First-principles data

hybrid DFT (HSE06) predicts that TiZrSnSe6 [No. 149] has a calculated E_gap of 0.47 eV.
GAM gives CaPbCu4O6 [No. 25] (remark: doubtful: it includes the strain energy of another functional's geometry) a formation energy of -0.75 eV per atom.
DFT (r2SCAN) gives Sr2AgCuS2F2 [No. 115] an effective mass of electrons of 0.37 m0.
DFT (PBEsol) gives MnPt7 [No. 139] a ρ of 19.90 g/cm3.
HSE12s gives K2AlGaSe4 [No. 5] (C2 ordered phase, 33% dissimilar pairs) (remark: doubtful: it includes the strain energy of another functional's geometry) a total energy with respect to the C2 configuration with 100% unlike-atom pairs of -0.860 meV atom⁻¹.
rev-vdW-DF2 gives Zr4SnSe10 [No. 12] a density of states within about 0.4 eV of the Fermi energy of 0.166 states/eV per atom.
hybrid DFT (HSE06) predicts that SiO2 [No. 40] (under 12 GPa pressure) has a calculated E_gap of 8.33 eV. Experimentally, SiO2 (phase not stated) at ambient pressure has a band gap of 9.0 eV (indirect).
DFT (r2SCAN) predicts that CoNi2Ga3 [No. 123] has a density of states within about 0.2 eV of the Fermi energy of 0.485 states/eV per atom, a Hill-averaged shear modulus GH of 57.34 GPa, a Hill-averaged Young's modulus of 155.8 GPa, an elastic stiffness constant C11 of 233.0 GPa, an elastic stiffness constant C12 of 149.8 GPa and an elastic stiffness constant C13 of 172.2 GPa.